We ran ωB97M(2)//PBE0-D3(BJ) on the gas-phase reaction RhCp(CO)(PF3) → RhCp(PF3) + CO (remark: not checked against measurements; a ground state's spin is unsure) and found that its bond dissociation enthalpy at 298 K is 244.9 kJ/mol.
We ran LAK on r²SCAN geometries on an H atom (neighbours In at 1.90 Å (which has 5 O), In at 1.98 Å (4 O); nearest O at 2.52 and 2.56 Å) at interstitial H (charge -1; as H on metal; nearest metals In at 1.9 Å, In at 2.0 Å, Ga at 3.2 Å, Ga at 3.3 Å and In at 3.3 Å) in non-crystalline In–Ga–Zn oxide with [In]:[Ga]:[Zn] = 2:1:1 (remark: such values missed their lab check, which had only other elements; a learned potential made the glass; usually not the lowest form at this charge; the sign means little, as η is near 1) and found that its quadrupole coupling C_Q of ²H is 0.032 MHz and its field-gradient asymmetry η is 0.97.
When the gas-phase dissociative electron attachment e⁻ + TeOCl2 → TeCl2 + O⁻ is calculated with B2GP-PLYP-D3(BJ)//ωB97X-D3(BJ) (remark: not checked against measurements), the thermochemical threshold energy at 0 K is 2.32 eV.
When the ligand transfer F* + Hacac → acac* + HF, which hands acac to a top Al atom (originally bonded to 2 O and 2 F) on amorphous Al2O3 with 7.2 F per nm² (1.11 nm² cell) is calculated with r²SCAN+rVV10 (remark: not checked against measurements; one patch of a glass that a learned potential made; the surface is metastable, as it has a lower form), the adsorption energy before reaction (negative if bound) is -1.75 eV, the reaction energy (from the separated reactants to the separated products) is -0.52 eV, the reaction energy (from the separated reactants to the adsorbed products, before desorption) is -0.54 eV, the desorption energy of the gaseous product is 0.02 eV and the reaction energy (from the separated reactants to the separated products, in the surface's lowest form found) is -0.71 eV.
When gaseous WO(NH2)⁺ (triplet, cation of: amidooxotungsten) is calculated with ωB97X-D3(BJ) (remark: a ground state's spin is unsure), the zero-point energy is 0.769 eV, the lowest harmonic wavenumber is 244 cm-1 and the highest harmonic wavenumber is 3590 cm-1.
We ran LC-ωPBE-D3(BJ)/SMD//B3LYP-D4 on the oxidation by aqueous H<sub>2</sub>O<sub>2</sub> of the Si–Si bond in silicon modeled as a Si(SiH<sub>3</sub>)<sub>3</sub>–SiH<sub>3</sub> cluster (with 3 extra water molecules treated explicitly, 1 mol L⁻¹ etchant, oxidation via a multistep mechanism) (remark: this method missed its lab check) and found that its Gibbs energy barrier at 25 °C (largest rise from the reactants or any minimum reached first) is 148.1 kJ/mol and its log10 of the Eyring rate per bond in s⁻¹ (25 °C, 1 mol/L of etchant) is -13.2.
We ran r²SCAN+rVV10 on zinc-blende-type Al<sub>0.67</sub>Sc<sub>0.33</sub>N alloyed with La at a cation fraction of 12.5% (0 GPa, Al<sub>26</sub>Sc<sub>16</sub>La<sub>6</sub>N<sub>48</sub> quasirandom supercell, single configuration) (remark: not checked against measurements) and found that its lattice constant a is 4.670 Å.
We ran rev-vdW-DF2 on the decomposition of surface-bound CHNH<sub>2</sub> to surface-bound NH<sub>2</sub> and CH on aluminum-terminated Al<sub>3</sub>Ti(110) (remark: not checked against measurements) and found that its reaction energy (each species adsorbed separately) is -1.24 eV.
When a Zn atom (bonded to 4 O; 3.75 Å from the defect) at an O vacancy holding one H (charge -1; as H on metal; the missing O was bonded to 1 In, 1 Ga and 1 Zn; nearest metals In at 1.7 Å, In at 2.0 Å, In at 2.3 Å, Zn at 2.3 Å and Zn at 3.7 Å) in non-crystalline In–Ga–Zn oxide with [In]:[Ga]:[Zn] = 5:1:6 is calculated with DFT-r2SCAN (remark: such values missed their lab check; a learned potential made the glass; the structure isn't a minimum in HSE06; metals trap two of the electrons, and in HSE06 such forms are almost never as stable as charge +1), the quadrupole coupling C_Q of ⁶⁷Zn is -14.7 MHz and the field-gradient asymmetry η is 0.45.
When the V<sub>O</sub>–V<sub>O</sub> complex in monoclinic HfO<sub>2</sub> (lowest-energy structure taken separately for each charge) is calculated with DFT-HSE06 (remark: the supercell may bias an open shell's anisotropy; not checked against measurements), the lowest principal value of the elastic dipole (positive if it expands the crystal) (charge +1, Fermi level at the valence band top) is -5.2 eV, the middle principal value of the elastic dipole (positive if it expands the crystal) (charge +1, Fermi level at the valence band top) is -4.0 eV and the highest principal value of the elastic dipole (positive if it expands the crystal) (charge +1, Fermi level at the valence band top) is -0.2 eV.
When a Sn atom (bonded to 3 N and C) of gaseous tris(dimethylamido)(methyl)tin (SnMe(NMe2)3) (free gas-phase molecule) is calculated with r²SCAN ΔSCF on r²SCAN+rVV10 geometries (remark: its calibration, in a metal, may not carry over), the core-level Sn 3d5/2 binding energy (from the vacuum level, calibrated to one measured line) is 491.47 eV.
We ran DFT-r2SCAN on silicon atom in place of aluminum at the Σ5 [001](210) symmetric tilt grain boundary in L12 Al<sub>3</sub>Sc (substitutional at the most compressed Al site, one solute per 1.12 nm²) (remark: not checked against measurements) and found that its segregation energy from a substitutional site in bulk Al3Sc (negative if bound) is 0.01 eV.
We ran DFT-r2SCAN on Zn hopping between interstitial positions in β-Ga<sub>2</sub>O<sub>3</sub> (C2/m) (path: the lowest for long-range travel along one line, charge +2) (remark: an unconfirmed saddle; not checked against measurements) and found that its migration barrier is 0.57 eV.
We ran DFT-r2SCAN on a Zn atom (bonded to 5 O; 3.14 Å from the defect) at interstitial H (charge -1; as a hydroxyl; nearest metals Zn at 2.5 Å, In at 2.7 Å, Ga at 2.7 Å, Ga at 2.9 Å and Ga at 3.0 Å) in non-crystalline In–Ga–Zn oxide with [In]:[Ga]:[Zn] = 2:1:2 (remark: such values missed their lab check; a learned potential made the glass; it may ionize in a larger cell; metals trap two of the electrons, and in HSE06 such forms are almost never as stable as charge +1; includes a lasting rearrangement of the glass) and found that its quadrupole coupling C_Q of ⁶⁷Zn is -15.5 MHz and its field-gradient asymmetry η is 0.36.
When the reaction [Co(C<sub>2</sub>H<sub>8</sub>N<sub>2</sub>)(H<sub>2</sub>O)<sub>4</sub>]²⁺ ⇌ [Co(C<sub>2</sub>H<sub>8</sub>N<sub>2</sub>)(OH)(H<sub>2</sub>O)<sub>2</sub>]⁺ + H<sub>2</sub>O + H⁺ in aqueous solution (ligand, in any protonation state: ethylenediamine) is calculated with r²SCAN-D4/SMD//B3LYP-D4 with no outer waters and a literature proton hydration energy (remark: the same calculation in ωB97M-V/SMD missed its lab check; the method's mean absolute error on like measurements is 4.0 log units), the pKa at 25 °C is 10.6.
We ran harmonic transition-state theory on r²SCAN+rVV10//rev-vdW-DF2 on *Mo(NH)Cl<sub>2</sub> → *MoCl<sub>2</sub> + *NH on β-Mo<sub>2</sub>N(001) (Mo/N-terminated) (remark: the same calculation in rev-vdW-DF2 missed its lab check on barriers) and found that its log10 of the forward rate constant in s⁻¹ (200 °C) is 1.3, its log10 of the forward rate constant in s⁻¹ (300 °C) is 3.2, its log10 of the forward rate constant in s⁻¹ (400 °C) is 4.6 and its log10 of the backward rate constant in s⁻¹ (300 °C, per site at unit coverages) is 3.5.
We ran RPBE on a 5-atom Co cluster on Ru(0001), with a quarter layer of O in hcp hollows (2×2) (lowest form found, unreacted with the surface) (remark: the same calculation in r2SCAN+rVV10 missed its lab check; rests on an intact structure that is metastable against reacting with the surface) and found that its binding energy per atom against isolated adatoms (positive if bound) is 0.64 eV, its energy per atom relative to the bulk metal is 0.92 eV, its binding energy per atom against free atoms (positive if bound) is 3.43 eV and its energy to split into adsorbed clusters of 3 and 2 atoms is 0.95 eV.
We ran HSE06 (partly with r²SCAN force constants) + T-matrix and Boltzmann transport on the point defect Hf<sub>Ga</sub> in GaN (BTE-RTA, T = 300 K, q = +1, n<sub>def</sub> = 1e20 cm⁻³, carrier-phonon scattering not included) (remark: the same calculation in r2SCAN missed its lab check on dopants that give free carriers; the defect's scattering is probably a little low; from a small supercell, whose images affect the defect strongly) and found that its phonon frequency (below which 50% of the heat is carried) is 2.1 THz and its phonon mean free path (below which 50% of the heat is carried) is 420 nm.
When bis(ethylcyclopentadienyl)ruthenium adsorbed on a full inhibitor layer of (dimethylamino)trimethylsilane (bound by SiMe3(NMe2) → SiC5H14N* + ½ H2; 2.0 per nm²), less one molecule per cell, on clean (110) facet of Mo (1.54 nm² surface unit cell) is calculated with transition-state theory on r²SCAN+rVV10 (remark: not checked against measurements; with estimated vibrations), the Arrhenius activation energy of molecular desorption (250 °C) is 2.91 eV, the log10 of the prefactor of molecular desorption in s⁻¹ (250 °C) is 18.4, the log10 of the rate constant of molecular desorption in s⁻¹ (150 °C) is -16.3, the log10 of the rate constant of molecular desorption in s⁻¹ (250 °C) is -9.6 and the log10 of the rate constant of molecular desorption in s⁻¹ (350 °C) is -5.1.
When gaseous Si(SiH3)Cl (name: chloro(silyl)silicon) is calculated with ωB97M-V//ωB97X-D3(BJ), the ground-state spin multiplicity is 1.
When the reaction SiH3(g) + H* → SiH4(g) (abstraction by a radical) at a surface Si atom at a step's edge on H-terminated 4H-SiC(000-1) with bilayer steps (surface cell area 2.62 nm²) is calculated with r²SCAN+rVV10 (remark: not checked against measurements), the adsorption energy before reaction (negative if bound) is -0.21 eV, the reaction energy (from the separated reactants to the separated products) is -0.10 eV, the reaction energy (from the separated reactants to the adsorbed products, before desorption) is -0.28 eV and the desorption energy of the gaseous product is 0.19 eV.
When the gas-phase dissociation TeI3⁻ → TeI2⁻ + I is calculated with ωB97M-V//ωB97X-D3(BJ) (remark: not checked against measurements), the dissociation energy at 0 K is 1.59 eV.
We ran rev-vdW-DF2 on SiMe2(NMe2)2 adsorbed on bare W(110) (coverage 0.88 per nm², reacted: split into SiC5H15N2 (on W) and CH3 (on W), 1 Si-C bond opened) (remark: the same calculation in r2SCAN+rVV10 missed its lab check; other products may be lower) and found that its reactive adsorption energy from the gas (negative if exothermic) is -2.60 eV.
When the gas-phase ligand exchange SiF4 + SiH2Cl2 → SiClF3 + SiH2ClF is calculated with transition-state theory with Eckart tunneling on PBE0-D3(BJ)//ωB97X-D3(BJ) (remark: not checked against measurements), the log10 of the rate constant in cm³ molecule⁻¹ s⁻¹ (100 °C, high-pressure limit) is -35.4, the log10 of the rate constant in cm³ molecule⁻¹ s⁻¹ (200 °C, high-pressure limit) is -30.8, the log10 of the rate constant in cm³ molecule⁻¹ s⁻¹ (300 °C, high-pressure limit) is -27.9 and the log10 of the rate constant in cm³ molecule⁻¹ s⁻¹ (400 °C, high-pressure limit) is -25.7.